Compound & Space group & Functional & Result \\
\hline
Sn$_{4}$PtPdBa$_{2}$ & Amm2 & r2SCAN meta-GGA & elastic stiffness C44 8.0 GPa; elastic stiffness C55 16.4 GPa; elastic stiffness C66 46.3 GPa \\
Ir$_{3}$WTi$_{4}$ & I4/mmm & r2SCAN meta-GGA & reflectivity at 450 nm 60 %; reflectivity at 550 nm 64 %; reflectivity at 633 nm 62 %; reflectivity at 650 nm 61 % \\
Rb2(SH)Br & P21/m & r2SCAN+rVV10 & hole effective mass along b 2.8 m_e; hole eff. mass (20° from bc-plane normal) 12 m_e; m$_{h}$* (20° from c) 18 m_e \\
CuPd3O8 & C2/m & r2SCAN+rVV10 shifted to the HSE06 gap & real part of the refractive index for E ∥ a at 589 nm 2.37; n(589 nm, E ⊥ ab) 3.43; refractive index n$_{b}$ at 589 nm 3.80 \\
GaZnAu$_{14}$ & Cmmm & r2SCAN meta-GGA & imaginary part of the interband dielectric function at 3 eV 8.6; imaginary part of the interband dielectric function at 5 eV 4.7 \\
TiCs$_{3}$S$_{3}$ & P2$_{1}$/c & r2SCAN+rVV10 & energy above the ground-state hull 0.0 meV atom⁻¹; atomization energy per atom 3.90 eV/atom; calculated density 3.80 g/cm3 \\
Sr$_{2}$GeSb$_{2}$ & P2$_{1}$/c & r2SCAN+rVV10 shifted to the HSE06 gap & calculated absorption onset relative to the band gap 0.48 eV; lowest photon energy with direct absorption coefficient α$_{dir}$ ≥ 10 μm⁻¹ 1.44 eV; α$_{dir}$(589 nm) 29 per μm; η$_{max}$ of an ideal 0.5 μm thick solar cell (direct transitions only) 15.2 % \\
CaMgSc4S8 & R3m & r2SCAN meta-GGA & ab-plane hole mass 3.3 m_e; m$_{h}$* along c 8.2 m_e \\